{"compound": "Co2MnPt9", "space_group": "P4/mmm", "method": "r2SCAN meta-GGA", "remark": "without LO-TO splitting", "maximum zone-center phonon frequency (no LO-TO splitting) [1/cm]": 209}
{"compound": "ordered Sc0.5Ga0.5N", "space_group": "R-3m", "method": "DFT (PBEsol)", "remark": "without LO-TO splitting", "maximum zone-center phonon frequency (no LO-TO splitting) [1/cm]": 637}
{"compound": "CeCu2Si2", "space_group": "I4/mmm", "method": "DFT (PBEsol)", "remark": "without LO-TO splitting", "maximum zone-center phonon frequency (no LO-TO splitting) [1/cm]": 438}
{"compound": "α-strontium disilicide", "method": "WC", "remark": "without LO-TO splitting", "maximum zone-center phonon frequency (no LO-TO splitting) [1/cm]": 425}